{"compound": "ordered Sn0.4375Si0.5625", "space_group": "R3m", "method": "PBEsol", "lowest q = 0 optical phonon frequency ν_opt (minus sign if imaginary) [cm^-1]": 23.17}
{"compound": "AcBr2I", "space_group": "Cmcm", "method": "r²SCAN", "average electron effective mass [m0]": 0.62}
{"compound": "MoMnIrGe", "space_group": "Imm2", "method": "r2SCAN+rVV10", "remark": "doubtful", "average DOS within approximately ±0.4 eV of the Fermi level [states/eV per atom]": 0.323, "spin polarization around the Fermi energy [%]": 68.28, "largest atomic spin magnetic moment [Bohr magnetons]": 3.226}
{"compound": "BeZn2S2Te", "space_group": "P3m1", "method": "r²SCAN", "V/N [Å³ per atom]": 20.7}
{"compound": "VFeCoGe", "space_group": "F-43m", "method": "PBEsol", "remark": "without LO-TO splitting", "ω_max(Γ) [cm^-1]": 248}
{"compound": "Al2Hf2O7", "space_group": "C2/m", "method": "DD-r2SCANH", "computed E_g (direct) [eV]": 6.742}
{"compound": "ordered PdIn0.5Ga0.5", "space_group": "P4/mmm", "method": "WC", "remark": "doubtful", "average DOS within approximately ±0.2 eV of the Fermi level [states/eV per atom]": 0.420, "mean Fermi velocity ⟨v_F⟩ [10⁵ m/s]": 6.651}
{"compound": "MgSnSiO5", "space_group": "Cc", "method": "MACE-MPA-0 (machine-learned potential)", "compression modulus [GPa]": 117}